Calculated properties

crystal	theory	remark	result
amorphous 70.9Ta<sub>2</sub>O<sub>5</sub>·18.8HfO<sub>2</sub>·10.3TiO<sub>2</sub>	r2SCAN+rVV10	a learned potential made the glass	mean Born charge (Hf) 5.44 e; mean Born charge (O) -2.48 e; mean Born charge (Ta) 6.14 e; mean Born charge (Ti) 4.85 e
amorphous Si<sub>46</sub>Se<sub>54</sub>	r2SCAN+rVV10	a learned potential made the glass	mean Born charge (Se) -1.28 e; mean Born charge (Si) 1.51 e
amorphous Ge<sub>43</sub>Si<sub>24</sub>Se<sub>33</sub>	r2SCAN+rVV10	a learned potential made the glass	mean Born charge (Ge) 0.76 e; mean Born charge (Se) -1.86 e; mean Born charge (Si) 1.19 e
amorphous 71.8TiO<sub>2</sub>·28.2Al<sub>2</sub>O<sub>3</sub>	r2SCAN+rVV10	a learned potential made the glass	mean Born charge (Al) 3.17 e; mean Born charge (O) -2.26 e; mean Born charge (Ti) 4.71 e
amorphous Zr<sub>18.18</sub>Al<sub>18.18</sub>O<sub>63.64</sub>	r2SCAN+rVV10	a learned potential made the glass	mean Born charge (Al) 2.97 e; mean Born charge (O) -2.24 e; mean Born charge (Zr) 4.86 e
amorphous (ZrO<sub>2</sub>)<sub>0.42</sub>(HfO<sub>2</sub>)<sub>0.32</sub>(SiO<sub>2</sub>)<sub>0.26</sub>	r2SCAN+rVV10	a learned potential made the glass	mean Born charge (Hf) 4.91 e; mean Born charge (O) -2.30 e; mean Born charge (Si) 3.59 e; mean Born charge (Zr) 5.00 e
amorphous 76.5ZnO·23.5Ga<sub>2</sub>O<sub>3</sub>	r2SCAN+rVV10	a learned potential made the glass	mean Born charge (Ga) 2.85 e; mean Born charge (O) -2.00 e; mean Born charge (Zn) 2.09 e
amorphous Sb<sub>36</sub>Te<sub>31</sub>Se<sub>33</sub>	r2SCAN+rVV10	a learned potential made the glass	mean Born charge (Sb) 3.38 e; mean Born charge (Se) -2.35 e; mean Born charge (Te) -1.43 e
amorphous In<sub>13</sub>Se<sub>87</sub>	r2SCAN+rVV10	a learned potential made the glass	mean Born charge (In) 2.91 e; mean Born charge (Se) -0.43 e
amorphous Ge32Te40Se28	r2SCAN+rVV10	a learned potential made the glass	mean Born charge (Ge) 2.32 e; mean Born charge (Se) -1.54 e; mean Born charge (Te) -0.77 e
amorphous 69.1In<sub>2</sub>O<sub>3</sub>-14.1SnO<sub>2</sub>-16.7ZnO (mol%)	r2SCAN+rVV10	a learned potential made the glass	mean Born charge (In) 3.26 e; mean Born charge (O) -2.15 e; mean Born charge (Sn) 4.03 e; mean Born charge (Zn) 2.16 e
amorphous B<sub>70</sub>N<sub>30</sub> (mass density 3.190 g cm⁻³)	r2SCAN+rVV10	a learned potential made the glass; the glass is under strong stress	mean Born charge (B) 0.98 e; mean Born charge (N) -2.29 e
amorphous Si<sub>0.6</sub>Al<sub>0.32</sub>Zr<sub>0.08</sub>O<sub>0.718</sub>N<sub>0.748</sub>	r2SCAN+rVV10	a learned potential made the glass	mean Born charge (Al) 2.81 e; mean Born charge (N) -2.34 e; mean Born charge (O) -2.01 e; mean Born charge (Si) 3.21 e; mean Born charge (Zr) 4.46 e
amorphous Ge<sub>21</sub>Te<sub>18</sub>S<sub>61</sub>	r2SCAN+rVV10	a learned potential made the glass	mean Born charge (Ge) 2.64 e; mean Born charge (S) -1.13 e; mean Born charge (Te) 0.71 e
amorphous 83.5In<sub>2</sub>O<sub>3</sub>·16.5SiO<sub>2</sub>	r2SCAN+rVV10	a learned potential made the glass	mean Born charge (In) 3.25 e; mean Born charge (O) -2.10 e; mean Born charge (Si) 3.26 e
amorphous Al<sub>0.3</sub>Mg<sub>0.28</sub>Si<sub>0.27</sub>Zr<sub>0.15</sub>O<sub>0.628</sub>N<sub>0.628</sub>	r2SCAN+rVV10	a learned potential made the glass	mean Born charge (Al) 2.66 e; mean Born charge (Mg) 2.08 e; mean Born charge (N) -2.46 e; mean Born charge (O) -2.10 e; mean Born charge (Si) 3.09 e; mean Born charge (Zr) 4.39 e
amorphous (SiO<sub>2</sub>)<sub>0.81</sub>(ZrO<sub>2</sub>)<sub>0.19</sub>	r2SCAN+rVV10	a learned potential made the glass	mean Born charge (O) -1.76 e; mean Born charge (Si) 3.36 e; mean Born charge (Zr) 4.23 e
amorphous Sb<sub>43</sub>Se<sub>57</sub>	r2SCAN+rVV10	a learned potential made the glass	mean Born charge (Sb) 3.22 e; mean Born charge (Se) -2.44 e
amorphous Ta68Al16Zr16 oxide	r2SCAN+rVV10	a learned potential made the glass	mean Born charge (Al) 3.29 e; mean Born charge (O) -2.40 e; mean Born charge (Ta) 5.95 e; mean Born charge (Zr) 5.30 e
amorphous Sb20Si16Se64	r2SCAN+rVV10	a learned potential made the glass	mean Born charge (Sb) 2.85 e; mean Born charge (Se) -1.50 e; mean Born charge (Si) 2.39 e
amorphous Ge<sub>29</sub>Si<sub>18</sub>Se<sub>53</sub>	r2SCAN+rVV10	a learned potential made the glass	mean Born charge (Ge) 1.49 e; mean Born charge (Se) -1.54 e; mean Born charge (Si) 2.18 e
amorphous 66SiO<sub>2</sub>·25TiO<sub>2</sub>·9SrO	r2SCAN+rVV10	a learned potential made the glass	mean Born charge (O) -1.85 e; mean Born charge (Si) 3.47 e; mean Born charge (Sr) 2.50 e; mean Born charge (Ti) 4.07 e
amorphous As<sub>19</sub>Sb<sub>31</sub>Se<sub>50</sub>	r2SCAN+rVV10	a learned potential made the glass	mean Born charge (As) 0.48 e; mean Born charge (Sb) 2.84 e; mean Born charge (Se) -1.94 e
amorphous Si61Mg23B16 oxynitride with 47% N	r2SCAN+rVV10	a learned potential made the glass	mean Born charge (B) 2.04 e; mean Born charge (Mg) 2.09 e; mean Born charge (N) -2.18 e; mean Born charge (O) -1.84 e; mean Born charge (Si) 3.16 e
amorphous 62.1SiO<sub>2</sub>·22.1B<sub>2</sub>O<sub>3</sub>·15.9Al<sub>2</sub>O<sub>3</sub>	r2SCAN+rVV10	a learned potential made the glass; the cells have voids	mean Born charge (Al) 2.67 e; mean Born charge (B) 2.20 e; mean Born charge (O) -1.60 e; mean Born charge (Si) 3.21 e
amorphous Ge<sub>35</sub>Se<sub>65</sub>	r2SCAN+rVV10	a learned potential made the glass	mean Born charge (Ge) 2.33 e; mean Born charge (Se) -1.25 e
amorphous Ge<sub>17</sub>Se<sub>55</sub>S<sub>28</sub>	r2SCAN+rVV10	a learned potential made the glass	mean Born charge (Ge) 2.42 e; mean Born charge (S) -0.87 e; mean Born charge (Se) -0.30 e
amorphous Si35Se65	r2SCAN+rVV10	a learned potential made the glass	mean Born charge (Se) -1.11 e; mean Born charge (Si) 2.07 e
amorphous (SnO<sub>2</sub>)<sub>0.73</sub>(ZnO)<sub>0.27</sub>	r2SCAN+rVV10	a learned potential made the glass	mean Born charge (O) -2.07 e; mean Born charge (Sn) 4.08 e; mean Born charge (Zn) 2.26 e
amorphous 70.9Y<sub>2</sub>O<sub>3</sub>·29.1SiO<sub>2</sub>	r2SCAN+rVV10	a learned potential made the glass	mean Born charge (O) -2.27 e; mean Born charge (Si) 3.15 e; mean Born charge (Y) 3.68 e
amorphous 71.8SiO<sub>2</sub>·16B<sub>2</sub>O<sub>3</sub>·6.4P<sub>2</sub>O<sub>5</sub>·5.8Li<sub>2</sub>O	r2SCAN+rVV10	a learned potential made the glass; the cells have voids	mean Born charge (B) 2.27 e; mean Born charge (Li) 1.07 e; mean Born charge (O) -1.56 e; mean Born charge (P) 3.37 e; mean Born charge (Si) 3.24 e
amorphous Sn<sub>5</sub>Ge<sub>38</sub>Se<sub>57</sub>	r2SCAN+rVV10	a learned potential made the glass	mean Born charge (Ge) 2.29 e; mean Born charge (Se) -1.81 e; mean Born charge (Sn) 3.18 e